| Crystal | Case | Method | Remark | Result |
|---|---|---|---|---|
| gaseous EtCpH | name: 1-ethylcyclopentadiene | G0W0@ωB97X-D3(BJ)//ωB97X-D3(BJ) | not checked against measurements | E_B of occupied level 15 (numbered from the HOMO, degenerate levels grouped) 20.5 eV; E_B of occupied level 16 (numbered from the HOMO, degenerate levels grouped) 22.3 eV; E_B of occupied level 17 (numbered from the HOMO, degenerate levels grouped) 24.6 eV; E_B of occupied level 18 (numbered from the HOMO, degenerate levels grouped) 26.5 eV |
| gaseous BMe2(NEt2) | name: (diethylamino)dimethylborane | G0W0@ωB97X-D3(BJ)//ωB97X-D3(BJ) | not checked against measurements | E_B of occupied level 15 (numbered from the HOMO, degenerate levels grouped) 20.8 eV; E_B of occupied level 16 (numbered from the HOMO, degenerate levels grouped) 21.7 eV; E_B of occupied level 17 (numbered from the HOMO, degenerate levels grouped) 22.4 eV; E_B of occupied level 18 (numbered from the HOMO, degenerate levels grouped) 23.3 eV; E_B of occupied level 19 (numbered from the HOMO, degenerate levels grouped) 24.4 eV; E_B of occupied level 20 (numbered from the HOMO, degenerate levels grouped) 28.0 eV |